DFT results

[DFT-PBEsol] rhombohedral SrSnF6 (No. 148): B_0 = 6 GPa
[DFT-PBEsol] tetragonal BeMgSi2P4 (No. 82): B_0 = 86 GPa
[rigid-ion Morse (force field)] trigonal TiGe2O6 (No. 162): B_0 = 242 GPa
[DFT-PBEsol] tetragonal AgZnSbO4 (No. 82): B_0 = 55 GPa
[SevenNet-0 (machine-learned potential)] tetragonal LiCd2InS4 (No. 121): B_0 = 42 GPa
[DFT-PBEsol] orthorhombic Sr4BiMoH4 (No. 65): B_0 = 34 GPa
[DFT-PBEsol] trigonal TiHf2O6 (No. 162): B_0 = 217 GPa
[r2SCAN+D3(BJ)] monoclinic BiSb3S4Te2 (No. 8): B_0 = 29 GPa
[DFT-PBEsol] orthorhombic MgHg2Zn2Te5 (No. 44): B_0 = 44 GPa
[DFT-r2SCAN] orthorhombic HfRu2TiO8 (No. 35): B_0 = 259 GPa
[MACE-MPA-0 (machine-learned potential)] triclinic In4AlGaN4Sb2 (No. 1): B_0 = 84 GPa
[DFT-PBEsol] BaCaGeBi (Pmmm): B_0 = 37 GPa
[PET-OMat-S (machine-learned potential)] Y2PdAg (P4/mmm): B_0 = 74 GPa
[MACE-MPA-0 (machine-learned potential)] hexagonal ScAgSi (No. 187): B_0 = 89 GPa
[DFT-HSE06] tetragonal Ag2ZnF4 (No. 82): B_0 = 24 GPa
[DFT-PBEsol] trigonal Ga6PSb5 (No. 156): B_0 = 55 GPa
[DFT-PBEsol] cubic Sr2Pb (No. 225): B_0 = 25 GPa
[DFT-PBEsol] rhombohedral Pd2Zn3 (No. 166): B_0 = 145 GPa
[PET-OMAD-S (machine-learned potential)] monoclinic CdZnHg2Se3Te (No. 8): B_0 = 49 GPa
[PET-OMat-S+D3(BJ) (machine-learned potential)] Na2CaO2 (P-3m1): B_0 = 69 GPa
[SevenNet-l3i5 (machine-learned potential)] LaCu2GeSi (I4mm): B_0 = 97 GPa
[BEEF-vdW] SnGeSe4 (C2/m): B_0 = 20 GPa
[DFT-PBEsol] orthorhombic Ca3MgAg5La3 (No. 44): B_0 = 49 GPa
[DFT-PBEsol] cubic YNbAl4 (No. 216): B_0 = 112 GPa